Formula; System; Functional; Remark; Enthalpy minus the summed enthalpies of the isolated reactants, all at 298 K [kJ/mol]
the reactant complex of the gas-phase reaction Al(CH3)3 + cyclo[NHSiH2NHSiH2] → Al(cyclo[NSiH2NHSiH2])(CH3)2 + CH4; "singlet; second reactant: a molecular model of a silazane ring of two Si; surface modeled: silicon nitride"; PBE0-D3(BJ)//ωB97X-D3(BJ); "not checked against measurements; a structure keeps a stray imaginary mode"; -88.0
initial complex formed between Co(CO)3 and CH3CH2I in the gas phase before the oxidative-addition step that yields Co(C2H5)I(CO)3; S = 1/2; ωB97M-V//ωB97X-D3(BJ); not checked against measurements; -51.2